Relaxed structures from a DFT study of atomic I adsorbed on Si-terminated TaSi2(10-12) precovered with 9.2 Cl per nm²

They can include metastable forms and reference structures, such as a clean host or a free molecule. Learned potentials proposed many of the starting structures, and made any amorphous part.

A slab (Cl14ISi60Ta27), relaxed in rev-vdW-DF2 with the first 45 atoms held:
102
Lattice="14.3049 0 0 -4.6427 10.6756 0 0 0 25" pbc="T T F"
Si 10.787 1.638 6
Si 6.519 2.264 6.038
Si -0.298 5.197 6
Si 9.74 5.822 6.038
Si 2.923 8.755 6
Si -1.344 9.381 6.038
Si 13.721 0.529 6.488
Si 2.636 4.087 6.488
Si 5.857 7.646 6.488
Ta 8.317 0.564 6.88
Si 4.068 1.101 6.86
Ta 11.538 4.123 6.88
Si 7.289 4.66 6.86
Ta 0.454 7.681 6.88
Si 10.509 8.218 6.86
Ta 0.257 3.004 7.31
Ta 3.478 6.563 7.31
Ta 6.698 10.121 7.31
Ta 1.67 0.107 7.74
Ta 4.891 3.665 7.74
Ta 8.112 7.224 7.74
Si 9.069 3.049 7.759
Si -2.015 6.607 7.759
Si 1.205 10.166 7.759
Si 12.182 1.921 8.132
Si 1.098 5.48 8.132
Si 4.319 9.038 8.132
Si 6.761 2.045 8.581
Si 2.493 2.671 8.62
Si 9.981 5.604 8.581
Si 5.714 6.229 8.62
Si -1.103 9.162 8.581
Si 8.935 9.788 8.62
Si 9.695 0.936 9.069
Si -1.389 4.494 9.069
Si 1.831 8.053 9.069
Si 0.042 1.508 9.442
Si 3.263 5.067 9.442
Si 6.483 8.625 9.442
Ta 4.291 0.971 9.461
Ta 7.512 4.53 9.461
Ta 10.733 8.088 9.461
Ta 10.536 3.411 9.891
Ta -0.548 6.97 9.891
Ta 2.672 10.528 9.891
Ta 11.95 0.507 10.308
Si 5.026 3.452 10.339
Ta 0.875 4.069 10.313
Ta 4.089 7.641 10.314
Si -2.815 10.565 10.318
Si 8.291 7.034 10.351
Si 8.204 2.308 10.664
Si 11.385 5.875 10.686
Si 0.275 9.414 10.668
Si 2.808 2.453 11.124
Si 4.913 10.245 11.147
Si 1.739 6.598 11.228
Si 9.16 9.548 11.213
Si 12.752 3.044 11.319
Si 5.874 6.037 11.253
Si 5.67 1.361 11.648
Si 8.907 4.908 11.625
Si -2.23 8.476 11.781
Ta 6.731 8.577 11.949
Ta 0.321 1.4 12.045
Si 10.319 1.997 12.148
Ta 3.497 4.866 12.067
Si -0.817 5.439 12.069
Si 2.374 9.079 12.052
Ta 6.631 3.789 12.304
Ta 3.293 0.202 12.424
Ta 9.708 7.303 12.57
Ta 7.922 0.857 12.79
Ta 11.097 4.539 12.837
Ta 0.102 7.971 12.802
Si 11.94 0.415 12.947
Si 1.097 3.828 12.873
Si 4.404 8.187 12.908
Si 7.275 6.316 13.263
Si -3.743 9.909 13.275
Si 0.861 10.388 13.605
Si 2.736 2.302 13.693
Si 8.813 3.16 13.704
Si -2.116 6.816 13.688
Si 5.279 10.186 13.946
Cl 4.977 3.755 14.048
Si 0.996 5.84 13.961
Cl 3.726 6.53 14.17
Si 13.426 1.734 14.259
Cl 9.699 5.702 14.6
Cl 9.185 8.811 14.647
Cl -2.203 10.025 14.827
Cl 12.359 3.568 14.864
Cl 6.679 0.855 15.036
Cl 0.708 8.725 15.201
Cl 6.737 6.441 15.304
Cl 2.581 2.522 15.775
Cl -2.032 6.881 15.793
Cl 1.131 5.566 16.017
Cl 5.628 9.742 15.957
Cl 13.689 1.052 16.195
I 9.071 2.854 16.219

A slab (Cl14ISi60Ta27), relaxed in rev-vdW-DF2 with the first 45 atoms held:
102
Lattice="14.3049 0 0 -4.6427 10.6756 0 0 0 25" pbc="T T F"
Si 10.787 1.638 6
Si 6.519 2.264 6.038
Si -0.298 5.197 6
Si 9.74 5.822 6.038
Si 2.923 8.755 6
Si -1.344 9.381 6.038
Si 13.721 0.529 6.488
Si 2.636 4.087 6.488
Si 5.857 7.646 6.488
Ta 8.317 0.564 6.88
Si 4.068 1.101 6.86
Ta 11.538 4.123 6.88
Si 7.289 4.66 6.86
Ta 0.454 7.681 6.88
Si 10.509 8.218 6.86
Ta 0.257 3.004 7.31
Ta 3.478 6.563 7.31
Ta 6.698 10.121 7.31
Ta 1.67 0.107 7.74
Ta 4.891 3.665 7.74
Ta 8.112 7.224 7.74
Si 9.069 3.049 7.759
Si -2.015 6.607 7.759
Si 1.205 10.166 7.759
Si 12.182 1.921 8.132
Si 1.098 5.48 8.132
Si 4.319 9.038 8.132
Si 6.761 2.045 8.581
Si 2.493 2.671 8.62
Si 9.981 5.604 8.581
Si 5.714 6.229 8.62
Si -1.103 9.162 8.581
Si 8.935 9.788 8.62
Si 9.695 0.936 9.069
Si -1.389 4.494 9.069
Si 1.831 8.053 9.069
Si 0.042 1.508 9.442
Si 3.263 5.067 9.442
Si 6.483 8.625 9.442
Ta 4.291 0.971 9.461
Ta 7.512 4.53 9.461
Ta 10.733 8.088 9.461
Ta 10.536 3.411 9.891
Ta -0.548 6.97 9.891
Ta 2.672 10.528 9.891
Ta 11.963 0.501 10.306
Si 5.052 3.441 10.308
Ta 0.858 4.091 10.303
Ta 4.087 7.58 10.263
Si -2.796 10.569 10.333
Si 8.282 7.01 10.358
Si 8.181 2.326 10.673
Si 11.353 5.88 10.679
Si 0.286 9.439 10.676
Si 2.682 2.442 11.112
Si 1.719 6.669 11.194
Si 9.185 9.542 11.248
Si 4.922 10.214 11.23
Si 12.801 3.093 11.316
Si 5.894 5.976 11.263
Si 5.669 1.333 11.675
Si 8.851 4.887 11.658
Si -2.253 8.499 11.813
Ta 3.487 4.906 11.959
Si -0.853 5.441 12.036
Ta 6.734 8.527 11.987
Ta 0.295 1.404 12.055
Si 10.329 1.986 12.139
Si 2.471 9.026 12.117
Ta 3.343 0.236 12.441
Ta 6.551 3.711 12.405
Ta 9.733 7.259 12.554
Ta 7.912 0.869 12.751
Ta 11.078 4.531 12.818
Ta 0.089 7.992 12.783
Si 4.424 7.961 12.824
Si 12.031 0.511 12.904
Si 1.161 5.307 13.141
Si 4.138 2.675 13.161
Si 7.311 6.295 13.31
Si -3.643 10.011 13.298
Si -2.119 6.806 13.649
Si 0.995 10.299 13.57
Si 1.754 3.092 13.671
Si 8.834 3.138 13.671
Cl 4.058 6.174 14.075
Si 13.513 1.801 14.291
Si 6.268 9.489 14.277
Cl 9.729 5.652 14.607
Cl 9.511 8.776 14.671
Cl 5.546 3.274 14.778
Cl 4.397 10.524 14.816
Cl 12.345 3.562 14.881
Cl -2.043 10.395 14.888
I 1.161 7.183 15.275
Cl 6.871 6.224 15.39
Cl 5.941 0.135 15.594
Cl -2.16 7.067 15.748
Cl 8.908 2.928 15.774
Cl 2.046 3.187 15.781
Cl 13.766 1.07 16.2
Cl 6.777 9.345 16.274

A slab (Cl14ISi60Ta27), relaxed in rev-vdW-DF2 with the first 45 atoms held:
102
Lattice="14.3049 0 0 -4.6427 10.6756 0 0 0 25" pbc="T T F"
Si 10.787 1.638 6
Si 6.519 2.264 6.038
Si -0.298 5.197 6
Si 9.74 5.822 6.038
Si 2.923 8.755 6
Si -1.344 9.381 6.038
Si 13.721 0.529 6.488
Si 2.636 4.087 6.488
Si 5.857 7.646 6.488
Ta 8.317 0.564 6.88
Si 4.068 1.101 6.86
Ta 11.538 4.123 6.88
Si 7.289 4.66 6.86
Ta 0.454 7.681 6.88
Si 10.509 8.218 6.86
Ta 0.257 3.004 7.31
Ta 3.478 6.563 7.31
Ta 6.698 10.121 7.31
Ta 1.67 0.107 7.74
Ta 4.891 3.665 7.74
Ta 8.112 7.224 7.74
Si 9.069 3.049 7.759
Si -2.015 6.607 7.759
Si 1.205 10.166 7.759
Si 12.182 1.921 8.132
Si 1.098 5.48 8.132
Si 4.319 9.038 8.132
Si 6.761 2.045 8.581
Si 2.493 2.671 8.62
Si 9.981 5.604 8.581
Si 5.714 6.229 8.62
Si -1.103 9.162 8.581
Si 8.935 9.788 8.62
Si 9.695 0.936 9.069
Si -1.389 4.494 9.069
Si 1.831 8.053 9.069
Si 0.042 1.508 9.442
Si 3.263 5.067 9.442
Si 6.483 8.625 9.442
Ta 4.291 0.971 9.461
Ta 7.512 4.53 9.461
Ta 10.733 8.088 9.461
Ta 10.536 3.411 9.891
Ta -0.548 6.97 9.891
Ta 2.672 10.528 9.891
Ta 11.951 0.509 10.313
Si 5.06 3.416 10.311
Ta 0.845 4.062 10.284
Si 8.267 7.029 10.316
Ta 4.083 7.608 10.329
Si -2.803 10.563 10.315
Si 8.169 2.288 10.686
Si 11.365 5.892 10.673
Si 0.285 9.453 10.76
Si 2.709 2.479 11.079
Si 4.922 10.188 11.145
Si 1.693 6.643 11.218
Si 9.24 9.62 11.168
Si 12.789 3.077 11.32
Si 5.876 5.973 11.251
Si 8.921 4.915 11.638
Si 5.717 1.254 11.757
Si -2.202 8.498 11.793
Ta 0.344 1.397 12.031
Ta 3.488 4.895 11.984
Si -0.861 5.508 12.044
Ta 6.812 8.561 12.043
Si 10.301 2.056 12.146
Si 2.423 8.99 12.064
Ta 3.297 0.315 12.39
Ta 6.573 3.716 12.381
Ta 9.687 7.377 12.395
Ta 11.111 4.518 12.835
Si 11.89 0.498 12.913
Ta 8.013 0.843 12.865
Ta 0.062 7.944 12.867
Si 4.489 7.868 12.888
Si 4.232 2.667 13.132
Si 1.167 5.108 13.073
Si 7.317 6.119 13.248
Si -3.621 9.935 13.3
Si 8.778 3.294 13.639
Si 1.884 2.751 13.703
Si -2.297 6.828 13.697
Si 5.276 9.997 13.844
Cl 8.31 8.64 14.099
Cl 3.97 6.186 14.165
Si 13.401 1.695 14.264
Si 2.022 9.855 14.258
Cl -1.609 3.72 14.727
Cl 5.547 3.093 14.829
Cl 0.874 6.437 14.869
I -0.467 10.002 14.908
Cl 9.742 4.694 15.043
Cl 8.556 1.801 15.288
Cl 6.92 6.188 15.326
Cl -3.517 9.723 15.411
Cl 1.941 2.897 15.817
Cl -2.257 6.827 15.824
Cl 5.808 9.681 15.845
Cl 2.626 8.908 16.018
Cl 13.222 1.083 16.23

A slab (Cl14ISi60Ta27), relaxed in rev-vdW-DF2 with the first 45 atoms held:
102
Lattice="14.3049 0 0 -4.6427 10.6756 0 0 0 25" pbc="T T F"
Si 10.787 1.638 6
Si 6.519 2.264 6.038
Si -0.298 5.197 6
Si 9.74 5.822 6.038
Si 2.923 8.755 6
Si -1.344 9.381 6.038
Si 13.721 0.529 6.488
Si 2.636 4.087 6.488
Si 5.857 7.646 6.488
Ta 8.317 0.564 6.88
Si 4.068 1.101 6.86
Ta 11.538 4.123 6.88
Si 7.289 4.66 6.86
Ta 0.454 7.681 6.88
Si 10.509 8.218 6.86
Ta 0.257 3.004 7.31
Ta 3.478 6.563 7.31
Ta 6.698 10.121 7.31
Ta 1.67 0.107 7.74
Ta 4.891 3.665 7.74
Ta 8.112 7.224 7.74
Si 9.069 3.049 7.759
Si -2.015 6.607 7.759
Si 1.205 10.166 7.759
Si 12.182 1.921 8.132
Si 1.098 5.48 8.132
Si 4.319 9.038 8.132
Si 6.761 2.045 8.581
Si 2.493 2.671 8.62
Si 9.981 5.604 8.581
Si 5.714 6.229 8.62
Si -1.103 9.162 8.581
Si 8.935 9.788 8.62
Si 9.695 0.936 9.069
Si -1.389 4.494 9.069
Si 1.831 8.053 9.069
Si 0.042 1.508 9.442
Si 3.263 5.067 9.442
Si 6.483 8.625 9.442
Ta 4.291 0.971 9.461
Ta 7.512 4.53 9.461
Ta 10.733 8.088 9.461
Ta 10.536 3.411 9.891
Ta -0.548 6.97 9.891
Ta 2.672 10.528 9.891
Ta 11.948 0.518 10.324
Si 5.053 3.44 10.299
Ta 0.861 4.069 10.3
Si 8.254 7.032 10.321
Ta 4.088 7.602 10.312
Si -2.79 10.572 10.341
Si 8.118 2.316 10.659
Si 11.354 5.867 10.688
Si 0.308 9.437 10.693
Si 2.722 2.441 11.112
Si 5.915 5.988 11.24
Si 1.709 6.644 11.194
Si 4.924 10.216 11.222
Si 12.855 3.155 11.253
Si 9.126 9.594 11.262
Si 5.689 1.336 11.682
Si 8.911 4.934 11.714
Si -2.213 8.501 11.774
Ta 6.706 8.503 11.948
Ta 3.502 4.881 11.974
Si -0.823 5.483 12.028
Ta 0.385 1.429 12.062
Si 10.142 2.004 12.077
Si 2.452 9.015 12.167
Ta 6.541 3.771 12.402
Ta 9.756 7.352 12.38
Ta 3.377 0.227 12.463
Ta 7.921 0.904 12.824
Ta 0.07 7.978 12.796
Si 12.198 1.402 12.853
Ta 11.166 4.417 12.867
Si 4.413 7.712 12.856
Si 4.174 2.647 13.186
Si 1.189 5.318 13.154
Si 7.383 6.328 13.271
Si -3.663 9.938 13.268
Si 1.848 3.084 13.634
Si -2.257 6.748 13.618
Si 8.711 3.268 13.661
Si 1.045 10.297 13.705
Si 4.606 9.721 14.02
Cl 4.086 6.044 14.207
Cl 6.864 9.835 14.154
Si -0.509 1.847 14.46
Cl 9.58 8.545 14.661
Cl 5.541 3.231 14.817
Cl -1.356 3.854 14.87
Cl 1.077 6.888 14.86
Cl -2.088 10.315 14.86
Cl 9.851 4.463 15.092
Cl 8.336 1.709 15.303
Cl 7.152 6.402 15.374
Cl -2.103 6.989 15.713
Cl 2.029 3.2 15.776
Cl 1.034 10.305 15.809
Cl 4.348 9.08 15.998
I 13.534 0.848 16.687

A slab (Cl14ISi60Ta27), relaxed in rev-vdW-DF2 with the first 45 atoms held:
102
Lattice="14.3049 0 0 -4.6427 10.6756 0 0 0 25" pbc="T T F"
Si 10.787 1.638 6
Si 6.519 2.264 6.038
Si -0.298 5.197 6
Si 9.74 5.822 6.038
Si 2.923 8.755 6
Si -1.344 9.381 6.038
Si 13.721 0.529 6.488
Si 2.636 4.087 6.488
Si 5.857 7.646 6.488
Ta 8.317 0.564 6.88
Si 4.068 1.101 6.86
Ta 11.538 4.123 6.88
Si 7.289 4.66 6.86
Ta 0.454 7.681 6.88
Si 10.509 8.218 6.86
Ta 0.257 3.004 7.31
Ta 3.478 6.563 7.31
Ta 6.698 10.121 7.31
Ta 1.67 0.107 7.74
Ta 4.891 3.665 7.74
Ta 8.112 7.224 7.74
Si 9.069 3.049 7.759
Si -2.015 6.607 7.759
Si 1.205 10.166 7.759
Si 12.182 1.921 8.132
Si 1.098 5.48 8.132
Si 4.319 9.038 8.132
Si 6.761 2.045 8.581
Si 2.493 2.671 8.62
Si 9.981 5.604 8.581
Si 5.714 6.229 8.62
Si -1.103 9.162 8.581
Si 8.935 9.788 8.62
Si 9.695 0.936 9.069
Si -1.389 4.494 9.069
Si 1.831 8.053 9.069
Si 0.042 1.508 9.442
Si 3.263 5.067 9.442
Si 6.483 8.625 9.442
Ta 4.291 0.971 9.461
Ta 7.512 4.53 9.461
Ta 10.733 8.088 9.461
Ta 10.536 3.411 9.891
Ta -0.548 6.97 9.891
Ta 2.672 10.528 9.891
Ta 11.951 0.514 10.334
Si 5.053 3.444 10.297
Ta 0.861 4.076 10.298
Si 8.259 7.032 10.317
Ta 4.082 7.613 10.328
Si -2.793 10.57 10.336
Si 8.121 2.315 10.662
Si 11.356 5.867 10.686
Si 0.304 9.441 10.685
Si 2.718 2.442 11.108
Si 5.912 5.989 11.229
Si 1.713 6.64 11.19
Si 12.852 3.147 11.256
Si 9.129 9.588 11.27
Si 4.926 10.211 11.28
Si 5.688 1.339 11.677
Si 8.911 4.936 11.704
Si -2.214 8.501 11.773
Ta 6.733 8.488 11.941
Ta 3.498 4.875 11.972
Si -0.82 5.479 12.024
Ta 0.372 1.427 12.053
Si 10.147 2.001 12.08
Si 2.433 9.004 12.099
Ta 3.373 0.227 12.443
Ta 6.538 3.776 12.401
Ta 9.762 7.344 12.378
Ta 7.894 0.912 12.842
Ta 0.072 7.985 12.79
Si 12.185 1.309 12.877
Ta 11.159 4.419 12.863
Si 4.462 7.748 12.89
Si 4.17 2.642 13.175
Si 1.188 5.35 13.158
Si 7.373 6.322 13.269
Si -3.649 9.943 13.257
Si 1.852 3.128 13.613
Si 8.716 3.284 13.647
Si -2.242 6.74 13.606
Si 1.03 10.31 13.695
Cl 4.1 6.023 14.192
Si 4.23 9.65 14.193
Si -0.449 1.946 14.402
I 6.829 9.857 14.517
Cl 9.668 8.487 14.683
Cl 5.536 3.227 14.805
Cl -2.096 10.342 14.847
Cl -1.367 3.848 14.91
Cl 1.102 6.928 14.854
Cl 9.861 4.489 15.087
Cl 8.342 1.75 15.312
Cl 7.152 6.346 15.383
Cl -2.047 6.971 15.703
Cl 2.06 3.247 15.757
Cl 0.919 10.437 15.796
Cl 3.878 8.969 16.143
Cl 13.834 1.046 16.259

A slab (Cl14Si60Ta27), relaxed in rev-vdW-DF2 with the first 45 atoms held:
101
Lattice="14.3049 0 0 -4.6427 10.6756 0 0 0 25" pbc="T T F"
Si 10.787 1.638 6
Si 6.519 2.264 6.038
Si -0.298 5.197 6
Si 9.74 5.822 6.038
Si 2.923 8.755 6
Si -1.344 9.381 6.038
Si 13.721 0.529 6.488
Si 2.636 4.087 6.488
Si 5.857 7.646 6.488
Ta 8.317 0.564 6.88
Si 4.068 1.101 6.86
Ta 11.538 4.123 6.88
Si 7.289 4.66 6.86
Ta 0.454 7.681 6.88
Si 10.509 8.218 6.86
Ta 0.257 3.004 7.31
Ta 3.478 6.563 7.31
Ta 6.698 10.121 7.31
Ta 1.67 0.107 7.74
Ta 4.891 3.665 7.74
Ta 8.112 7.224 7.74
Si 9.069 3.049 7.759
Si -2.015 6.607 7.759
Si 1.205 10.166 7.759
Si 12.182 1.921 8.132
Si 1.098 5.48 8.132
Si 4.319 9.038 8.132
Si 6.761 2.045 8.581
Si 2.493 2.671 8.62
Si 9.981 5.604 8.581
Si 5.714 6.229 8.62
Si -1.103 9.162 8.581
Si 8.935 9.788 8.62
Si 9.695 0.936 9.069
Si -1.389 4.494 9.069
Si 1.831 8.053 9.069
Si 0.042 1.508 9.442
Si 3.263 5.067 9.442
Si 6.483 8.625 9.442
Ta 4.291 0.971 9.461
Ta 7.512 4.53 9.461
Ta 10.733 8.088 9.461
Ta 10.536 3.411 9.891
Ta -0.548 6.97 9.891
Ta 2.672 10.528 9.891
Ta 11.946 0.512 10.296
Si 5.007 3.447 10.317
Ta 0.875 4.074 10.314
Si 8.274 7.042 10.314
Ta 4.087 7.643 10.318
Si -2.807 10.563 10.321
Si 8.204 2.31 10.66
Si 11.381 5.879 10.693
Si 0.281 9.402 10.684
Si 2.81 2.453 11.127
Si 5.873 6.052 11.248
Si 1.725 6.593 11.233
Si 9.146 9.575 11.209
Si 4.907 10.246 11.156
Si 12.769 3.046 11.308
Si 5.678 1.36 11.645
Si 8.918 4.931 11.696
Si -2.202 8.471 11.78
Ta 6.729 8.587 11.942
Ta 0.344 1.395 12.045
Si 10.371 1.974 12.125
Ta 3.501 4.867 12.06
Si -0.825 5.47 12.068
Si 2.365 9.08 12.086
Ta 6.578 3.816 12.262
Ta 3.307 0.201 12.436
Ta 9.734 7.354 12.406
Ta 7.933 0.866 12.815
Ta 0.085 7.937 12.831
Si 11.966 0.381 12.94
Si 1.107 3.842 12.876
Ta 11.119 4.461 12.855
Si 4.403 8.174 12.918
Si 7.354 6.357 13.205
Si -3.737 9.868 13.249
Si 8.749 3.196 13.477
Si 0.877 10.393 13.635
Si 2.699 2.285 13.7
Si -2.276 6.758 13.71
Si 5.287 10.183 13.929
Cl 4.975 3.746 14.035
Si 0.937 5.819 14.014
Cl 3.771 6.518 14.194
Si 13.499 1.611 14.275
Cl 9.276 8.609 14.62
Cl 12.529 3.494 14.841
Cl -2.201 9.995 14.812
Cl 6.734 0.879 15.085
Cl 9.604 4.317 15.091
Cl 0.69 8.748 15.225
Cl 6.958 6.335 15.274
Cl 2.543 2.523 15.782
Cl -2.271 6.811 15.823
Cl 5.642 9.788 15.956
Cl 1.061 5.582 16.077
Cl 13.705 0.887 16.2
